## bare W(110) surface versus a methylated amorphous SiO2 surface used to model SiOCH, with 2.8 Si-CH3 and 1.4 OH per nm², initial uptake of tetrakis(dimethylamido)hafnium after the inhibitor trimethoxy(propyl)silane (100 Pa; a layer with a one-molecule gap in each cell wherever it stays), precursor at 10 Pa
transition-state theory on optB88-vdW//r2SCAN+rVV10 (no better than guessing on published processes) results
remark: r2SCAN+rVV10 missed its lab check on sticking probabilities; first steps on ideal surfaces, not a film's selectivity; one patch of a glass that a learned potential made; the slab may have a lower form; this approach missed its lab check on selectivity
log10[uptake rate on W(110) / uptake rate on SiOCH] at 150 °C: 0.0